Computed values

Crystal	System	Theory	Remark	Average nearest-neighbour bond length in cation plane 1 starting from the higher-vacuum-level face [Å]	Average nearest-neighbour bond length in cation plane 2 starting from the higher-vacuum-level face [Å]	Average nearest-neighbour bond length in cation plane 3 starting from the higher-vacuum-level face [Å]	Average nearest-neighbour bond length in cation plane 4 starting from the higher-vacuum-level face [Å]	Average nearest-neighbour bond length in cation plane 5 starting from the higher-vacuum-level face [Å]	Average nearest-neighbour bond length in cation plane 6 starting from the higher-vacuum-level face [Å]
vacuum-separated Hf₀.₅Zr₀.₅O₂ (010) slab containing 6 cation planes and constructed from the antipolar orthorhombic structure (space group Pbca)	Miller indices referred to a 10.0 × 5.2 × 5.1 Å cell, alternating Hf and Zr planes, 2 O each replaced by 2 F per surface per 51 Å² cell	r²SCAN+rVV10	not checked against measurements	2.088	2.141	2.141	2.141	2.140	2.087